Simulation summary

r²SCAN shifted to the HSE06 gap gives strontium indium tantalum oxide (SrInTaO$_{5}$) (C2/c, No. 15) a threshold energy for direct absorption of 1 per micrometer of 4.78 eV, a computed absorption onset relative to the band gap of 0.42 eV, a threshold energy for direct absorption of 10 per micrometer of 5.34 eV, a direct-transition absorption coefficient α(589 nm) of 0.00 per μm and an ideal solar cell efficiency η (thickness L = 0.5 μm, direct absorption) of 0.0 %. r²SCAN shifted to the HSE06 gap gives CuAsF$_{7}$ (Imma, No. 74) a threshold energy for direct absorption of 1 per micrometer of 5.76 eV, a computed absorption onset relative to the band gap of 0.78 eV, a threshold energy for direct absorption of 10 per micrometer of 6.39 eV, a direct-transition absorption coefficient α(589 nm) of 0.00 per μm and an ideal solar cell efficiency η (thickness L = 0.5 μm, direct absorption) of 0.0 %. r²SCAN shifted to the HSE06 gap gives Pb$_{8}$O$_{13}$As$_{2}$ (C2/m, No. 12) a threshold energy for direct absorption of 1 per micrometer of 3.44 eV, a computed absorption onset relative to the band gap of 0.30 eV, a threshold energy for direct absorption of 10 per micrometer of 4.13 eV, a direct-transition absorption coefficient α(589 nm) of 0.00 per μm and an ideal solar cell efficiency η (thickness L = 0.5 μm, direct absorption) of 1.3 %. r²SCAN shifted to the HSE06 gap gives SrGa$_{2}$Se$_{4}$O$_{12}$ (P$\bar{1}$, No. 2) a threshold energy for direct absorption of 1 per micrometer of 5.74 eV, a computed absorption onset relative to the band gap of 0.05 eV, a threshold energy for direct absorption of 10 per micrometer of 5.90 eV, a direct-transition absorption coefficient α(589 nm) of 0.00 per μm and an ideal solar cell efficiency η (thickness L = 0.5 μm, direct absorption) of 0.0 %. r²SCAN+U+rVV10 shifted to the HSE06 gap predicts that Ni(NO$_{3}$)$_{2}$·2H$_{2}$O (P2$_{1}$/c, No. 14) has a threshold energy for direct absorption of 1 per micrometer of 5.44 eV, a computed absorption onset relative to the band gap of 0.46 eV, a threshold energy for direct absorption of 10 per micrometer of 5.95 eV, a direct-transition absorption coefficient α(589 nm) of 0.00 per μm and an ideal solar cell efficiency η (thickness L = 0.5 μm, direct absorption) of 0.0 %. r²SCAN shifted to the HSE06 gap predicts that sodium manganese sulfide (Na$_{2}$Mn$_{2}$S$_{3}$) (C2/c, No. 15) has a threshold energy for direct absorption of 1 per micrometer of 3.59 eV, a computed absorption onset relative to the band gap of 0.12 eV, a threshold energy for direct absorption of 10 per micrometer of 3.88 eV, a direct-transition absorption coefficient α(589 nm) of 0.00 per μm and an ideal solar cell efficiency η (thickness L = 0.5 μm, direct absorption) of 0.9 %. r²SCAN shifted to the HSE06 gap gives KIO$_{3}$ (R3, No. 146) a threshold energy for direct absorption of 1 per micrometer of 4.13 eV, a computed absorption onset relative to the band gap of 0.00 eV, a threshold energy for direct absorption of 10 per micrometer of 4.55 eV, a direct-transition absorption coefficient α(589 nm) of 0.00 per μm and an ideal solar cell efficiency η (thickness L = 0.5 μm, direct absorption) of 0.0 %. r²SCAN shifted to the HSE06 gap predicts that cesium strontium vanadium oxide (Cs$_{2}$SrV$_{2}$O$_{7}$) (C2/c, No. 15) has a threshold energy for direct absorption of 1 per micrometer of 5.26 eV, a computed absorption onset relative to the band gap of 0.12 eV, a threshold energy for direct absorption of 10 per micrometer of 5.36 eV, a direct-transition absorption coefficient α(589 nm) of 0.00 per μm and an ideal solar cell efficiency η (thickness L = 0.5 μm, direct absorption) of 0.0 %. r²SCAN shifted to the HSE06 gap gives RbNpP$_{2}$O$_{8}$ (P$\bar{3}$, No. 147) a threshold energy for direct absorption of 1 per micrometer of 3.16 eV, a computed absorption onset relative to the band gap of 0.03 eV, a threshold energy for direct absorption of 10 per micrometer of 3.97 eV, a direct-transition absorption coefficient α(589 nm) of 0.00 per μm and an ideal solar cell efficiency η (thickness L = 0.5 μm, direct absorption) of 1.4 %. r²SCAN shifted to the HSE06 gap predicts that sillimanite (Al$_{2}$SiO$_{5}$) has a threshold energy for direct absorption of 1 per micrometer of 7.43 eV, a computed absorption onset relative to the band gap of 0.36 eV, a threshold energy for direct absorption of 10 per micrometer of 8.59 eV, a direct-transition absorption coefficient α(589 nm) of 0.00 per μm and an ideal solar cell efficiency η (thickness L = 0.5 μm, direct absorption) of 0.0 %. r²SCAN+rVV10 shifted to the HSE06 gap predicts that C13H9ClOS (P21) has a threshold energy for direct absorption of 1 per micrometer of 3.25 eV, a computed absorption onset relative to the band gap of 0.37 eV, a threshold energy for direct absorption of 10 per micrometer of 3.25 eV, a direct-transition absorption coefficient α(589 nm) of 0.00 per μm and an ideal solar cell efficiency η (thickness L = 0.5 μm, direct absorption) of 2.2 %. r²SCAN shifted to the HSE06 gap gives cesium sodium thorium oxide (Cs$_{2}$Na$_{2}$ThO$_{4}$) (C2/m, No. 12) a threshold energy for direct absorption of 1 per micrometer of 4.06 eV, a computed absorption onset relative to the band gap of 0.44 eV, a threshold energy for direct absorption of 10 per micrometer of 4.84 eV, a direct-transition absorption coefficient α(589 nm) of 0.00 per μm and an ideal solar cell efficiency η (thickness L = 0.5 μm, direct absorption) of 0.2 %.